DFT results

rev-vdW-DF2//r2SCAN+rVV10 gives the etch step (*O)2Si(CH3)2 + HF(g) + H2O(g) → (*O)2SiF(CH3) + CH4(g) + H2O(g) (HF replacing CH3, with H2O as the proton's relay) on amorphous SiO2 with 4.1 Si-CH3 per nm² (at the Si that starts bonded to O at 1.64, O at 1.65, C at 1.84 and C at 1.85 Å, whose 1.85 Å bond breaks, 1.45 nm² cell) (remark: not checked against measurements; one patch of a glass that a learned potential made; one site of one small amorphous model) a co-adsorption energy of both molecules before reaction (negative if bound) of -0.95 eV and a reaction energy (from the separated reactants to the separated products, at the best site found) of -2.22 eV.
RPBE//r2SCAN+rVV10 gives the etch step (*Si)3SiH + H2O(g) + NH3(g) → (*Si)3Si(OH) + H2(g) + NH3(g) (H2O replacing H, with NH3 as the proton's relay) on Si(111), with one H on each top Si atom (1.15 nm² cell) (remark: not checked against measurements) a co-adsorption energy of both molecules before reaction (negative if bound) of -0.02 eV, a reaction energy (from the separated reactants to the separated products) of -0.38 eV, a reaction energy (from the separated reactants to the adsorbed products, before desorption) of -0.38 eV and a desorption energy of both gaseous products of 0.00 eV.